Within r2SCAN+rVV10, the reaction O-H* + AlMe2Cl → O-AlMe2* + HCl (first ligand exchange) on hydroxylated α-Al2O3(0001) (15.3 bridging OH nm⁻²) (cell area 1.37 nm²) is found to have a pre-reaction HOMO level of the slab relative to E_vac of -5.57 eV, a vacuum-referenced LUMO level of the slab prior to the reaction of -0.59 eV, a vacuum-referenced highest occupied level of the reacted slab once any volatile product has desorbed of -5.52 eV and a position of the reacted slab's lowest empty electronic state relative to E_vac after release of any product gas of -1.18 eV.

Within r2SCAN+rVV10, the etch step (*O)SiF3 + Cl2(g) → *OCl + SiClF3(g) (Cl2 breaking the last Si-O back bond; once the site has reacted with 2 HF) on α-cristobalite SiO2 (101) slab, NH2 coverage 4.9 nm⁻² (cell area 1.63 nm²) (remark: the surface is metastable, as it has a lower form) is found to have a vacuum-referenced energy of the slab's highest occupied state after reaction and desorption of any volatile product of -6.02 eV, a bottom of the slab's unoccupied states relative to vacuum at the end of the step, with any evolved gas removed of -2.37 eV and a change in outward dipole moment per cell after the reaction step and removal of any gaseous product, relative to the surface before the step of 0.18 e Å.

The reaction NH3(g) + CH3* → NH2* + CH4(g) (exchange with a surface group; the molecule's H atom bonds to the surface group's C atom, and the rest of the molecule stays on the surface) at a surface Ga atom on otherwise H-covered Al0.5Ga0.5N(0001) (H on three top atoms in four, a neighbouring Ga bears H, 1.02 nm² cell) was studied in r2SCAN+rVV10 (remark: its k-points omit Γ, so the gap may be too wide; one random arrangement of the alloy), where its pre-reaction HOMO level of the slab relative to E_vac equals -7.53 eV, its vacuum-referenced LUMO level of the slab prior to the reaction equals -3.95 eV, its vacuum-referenced highest occupied level of the reacted slab once any volatile product has desorbed equals -7.18 eV and its position of the reacted slab's lowest empty electronic state relative to E_vac after release of any product gas equals -3.55 eV.

The reaction NH3(g) + Cl* → NH2* + HCl(g) (exchange with a surface group; the molecule's H atom bonds to the surface group's Cl atom, and the rest of the molecule stays on the surface) at a surface Ga atom on GaN(11-20) slab, otherwise clean (with H bonded to a neighboring N, cell area 1.14 nm²) was studied in r2SCAN+rVV10 (remark: its k-points omit Γ, so the gap may be too wide), where its pre-reaction HOMO level of the slab relative to E_vac equals -6.31 eV, its vacuum-referenced LUMO level of the slab prior to the reaction equals -3.51 eV, its vacuum-referenced highest occupied level of the reacted slab once any volatile product has desorbed equals -5.66 eV and its position of the reacted slab's lowest empty electronic state relative to E_vac after release of any product gas equals -2.97 eV.

Within r2SCAN+rVV10, the etch step (*N)SiF3 + HCl(g) → *NH + SiClF3(g) (HCl breaking the last Si-N back bond; once the site has reacted with 2 HF) on β-Si3N4(0001) at surface densities of 6.0 F nm⁻² and 6.0 NH nm⁻² (cell area 1.50 nm²) (remark: one edge is a state of the slab's back) is found to have an E_HOMO (slab, before reaction, vs. vacuum) of -6.38 eV, an E_LUMO − E_vac of the slab before reaction of -1.76 eV, a vacuum-referenced energy of the slab's highest occupied state after reaction and desorption of any volatile product of -6.07 eV and a bottom of the slab's unoccupied states relative to vacuum at the end of the step, with any evolved gas removed of -1.47 eV.

The etch step (*Ge)(*GeH)2Ge• + CHF3(g) → (*Ge)(*GeH)2GeF + CHF2(g) (the dangling bond taking F from CHF3) on Ge(110) with a single hydrogen atom chemisorbed on each first-layer germanium atom (cell area 1.36 nm²) was studied in r2SCAN+rVV10 (remark: its k-points omit Γ, so the gap may be too wide), where its E_HOMO (slab, before reaction, vs. vacuum) equals -4.88 eV, its E_LUMO − E_vac of the slab before reaction equals -4.07 eV and its vacuum-referenced energy of the slab's highest occupied state after reaction and desorption of any volatile product equals -5.18 eV.

The etch step (*Si)(*SiH)2Si• + CH2F2(g) → (*Si)(*SiH)2SiF + CH2F(g) (the dangling bond taking F from CH2F2) on Si(110) with a single hydrogen atom chemisorbed on each first-layer silicon atom (cell area 1.25 nm²) was studied in r2SCAN+rVV10 (remark: its k-points omit Γ, so the gap may be too wide), where its E_HOMO (slab, before reaction, vs. vacuum) equals -5.07 eV, its E_LUMO − E_vac of the slab before reaction equals -3.87 eV and its vacuum-referenced energy of the slab's highest occupied state after reaction and desorption of any volatile product equals -5.45 eV.

The reaction F* + H* → HF(g) (recombinative desorption) at the two atoms of one dimer (Ge-F and Ge-H) on 2×1-reconstructed Si(001) with all other surface sites terminated by Cl (cell area 2.36 nm²) was studied in r2SCAN+rVV10 (remark: its k-points omit Γ, so the gap may be too wide), where its pre-reaction HOMO level of the slab relative to E_vac equals -6.39 eV, its vacuum-referenced LUMO level of the slab prior to the reaction equals -4.54 eV and its vacuum-referenced highest occupied level of the reacted slab once any volatile product has desorbed equals -6.20 eV.